Crystal; Symmetry; Functional; Remark; Formation energy [eV per atom]
NiLaSi; I41md; MACE-MPA-0 (machine-learned potential); -; -0.7
Al5Rh3Cu2; P4/mmm; optB86b-vdW; doubtful: it includes the strain energy of another functional's geometry; -0.7
PdNiInSn; F-43m; rev-vdW-DF2; -; -0.2
Na2SrSiSSe3; Cm; HSE06 hybrid DFT; -; -1.3